Simulation summary

Formula	System	Theory	Remark	Result
amorphous Zr91Ta9 oxide	-	r²SCAN	a learned potential made the glass	static dielectric constant 26.533
a-W25O75	Ti_i, mean of the individual site values	HSE	this method missed its lab check; a learned potential made the glass; only 1 of 6 sites gave a value	vertical level above valence band (charge +4 to +3) 3.52 eV; vertical level below conduction band (charge +4 to +3) 0.33 eV; vertical level above valence band (charge +2 to +3) 1.74 eV; vertical level below conduction band (charge +2 to +3) 2.12 eV
a-Si0.76Ca0.24O0.67N0.726	-	r²SCAN+rVV10	a learned potential made the glass	density 2.88 g/cm³
amorphous 51.4SiO2·34.3BaO·10.3B2O3·4La2O3	-	r²SCAN+rVV10	a learned potential made the glass	mean Born charge (B) 2.09 e; mean Born charge (Ba) 2.63 e; mean Born charge (La) 3.88 e; mean Born charge (O) -1.81 e; mean Born charge (Si) 3.14 e
amorphous Sb27Ge22Sn15Te36	-	r²SCAN+rVV10	a learned potential made the glass; this method failed its lab check; its conductivities tend to be low	Allen-Feldman thermal conductivity (600 K) 0.172 W/(m K)
amorphous Ge23In18S59	-	r²SCAN with HSE06's shift	a learned potential made the glass; this method failed a lab check: Tauc gap, between like materials	computed Tauc gap 1.715 eV
a-Hf0.68Zr0.17Al0.1Si0.05O1.418N0.355	-	r²SCAN+rVV10	a learned potential made the glass; this method failed its lab check; its conductivities tend to be low	Allen-Feldman thermal conductivity (100 K) 0.384 W/(m K); Allen-Feldman thermal conductivity (150 K) 0.537 W/(m K); Allen-Feldman thermal conductivity (200 K) 0.658 W/(m K); Allen-Feldman thermal conductivity (250 K) 0.748 W/(m K); Allen-Feldman thermal conductivity (400 K) 0.897 W/(m K); Allen-Feldman thermal conductivity (500 K) 0.944 W/(m K)
amorphous Sn50In25Zn25 oxide	-	r²SCAN+rVV10	a learned potential made the glass; this method failed its lab check; its conductivities tend to be low	Allen-Feldman thermal conductivity at 300 K 0.789 W/(m K); thermal diffusivity at 300 K 0.315 mm²/s
amorphous 81.7HfO2·14.8Nb2O5·3.6Bi2O3	-	r²SCAN with HSE06's shift	a learned potential made the glass	computed Tauc gap 4.367 eV; refractive index at 633 nm 2.138
amorphous Sn74Si10Al9W7 oxide	-	r²SCAN+rVV10	a learned potential made the glass; this method failed its lab check; its conductivities tend to be low	Allen-Feldman thermal conductivity at 300 K 0.680 W/(m K); thermal diffusivity at 300 K 0.296 mm²/s
amorphous W71Zr29	-	r²SCAN	a learned potential made the glass; some cells are partly ordered; this method failed its lab check	total thermal conductivity at 300 K 5.58 W/(m K); electronic thermal conductivity at 300 K 5.04 W/(m K); vibrational thermal conductivity at 300 K 0.55 W/(m K)
a-Si0.72Ca0.17Y0.11O1.021N0.503	-	r²SCAN+rVV10	a learned potential made the glass	harmonic heat capacity (100 K) 0.231 J/(g K); harmonic heat capacity (150 K) 0.368 J/(g K); harmonic heat capacity (200 K) 0.483 J/(g K); harmonic heat capacity (250 K) 0.578 J/(g K); harmonic heat capacity (300 K) 0.655 J/(g K); harmonic heat capacity (400 K) 0.770 J/(g K)
a-Si0.58Al0.33Sr0.09O0.698N0.698	-	r²SCAN+rVV10	a learned potential made the glass	electronic dielectric constant 3.30; static dielectric constant 8.41
amorphous Al2O3	P on Al's site	HSE	this method failed its lab check; a learned potential made the glass	standard deviation over sites of the transition level above valence band (+2/+1) 0.53 eV; standard deviation over sites of the transition level above valence band (+1/0) 0.46 eV; standard deviation over sites of the transition level above valence band (0/-1) 0.34 eV; standard deviation over sites of the transition level above valence band (+2/0) 0.21 eV
amorphous 83Nb2O5·17Ta2O5	-	r²SCAN+rVV10	a learned potential made the glass	longitudinal speed of sound 4.34 km/s; transverse speed of sound 2.45 km/s
amorphous 54Al2O3·46B2O3	-	r²SCAN+rVV10	a learned potential made the glass; this method failed its lab check; its conductivities tend to be low	Allen-Feldman thermal conductivity (100 K) 0.428 W/(m K); Allen-Feldman thermal conductivity (150 K) 0.631 W/(m K); Allen-Feldman thermal conductivity (200 K) 0.783 W/(m K); Allen-Feldman thermal conductivity (250 K) 0.896 W/(m K); Allen-Feldman thermal conductivity (400 K) 1.09 W/(m K); Allen-Feldman thermal conductivity (500 K) 1.16 W/(m K)